{"compound": "HfS3", "space_group": "P21/m", "system": "-4.5% uniaxial strain along [010]", "method": "rev-vdW-DF2", "atomic volume [A^3/atom]": 20}
{"compound": "L12 PdPt3", "method": "EAM (force field)", "lowest optical phonon frequency at Γ (imaginary shown as negative) [cm⁻¹]": 103.2}
{"compound": "ZrRhP", "space_group": "F-43m", "method": "BLYP", "enthalpy of formation [eV/atom]": -1.1}
{"compound": "Si3Ge5", "space_group": "P-43m", "method": "PET-OMat-S (machine-learned potential)", "enthalpy of mixing ΔH_mix with respect to pure Fd-3m germanium and Fd-3m silicon [meV per atom]": 22.01}